Calculated properties

| Compound | System | Theory | Remark | Result |
|---|---|---|---|---|
| monoclinic HfO2(001) after amination, with bridge-bonded NH2 at 3.8 nm⁻² and bridge-bonded OH at 3.8 nm⁻² | O atom (bonded to C, and to Hf of the surface; accepting an H bond from O) of intact adsorbed hexafluoroacetylacetone (enol), adsorption density 0.95 nm⁻² | r²SCAN+rVV10 | the surface is metastable, as it has a lower form; at best metastable, as a reacted form is lower; a bond of the surface opens | bond distance R(O–C) 1.38 Å; interatomic distance of the O-Hf bond (adsorbate to substrate) 2.16 Å; H···A contact length of the accepted hydrogen bond (D = O) 1.67 Å; height relative to the topmost heavy atom of the surface before adsorption 0.8 Å |
| a-SiO2 bearing 4.1 Si–CH3 groups per nm² | one impact of a neutral 25 eV H atom, incident along the normal, on a line that passes 0.98 Å from H 1.2 Å above the top and 1.54 Å from H 1.4 Å above the top, slab at 0 K, at the moment of the greatest force on the projectile | RPBE on r²SCAN geometries | not checked against measurements; one trajectory, not a mean; a learned potential made the glass | potential energy referenced to the undisturbed surface and a distant projectile 10.80 eV |